First-principles data

formula & symmetry & method & volume per atom [Å3/atom] \\
\hline
TiAsPSe6 & No. 146 & r²SCAN & 28.6 \\
La3Ru7 & No. 62 & r²SCAN & 18.9 \\
La3ScGe3 & P-62m & r²SCAN & 27.2 \\
YMn3AlGe & No. 187 & r²SCAN & 17.7 \\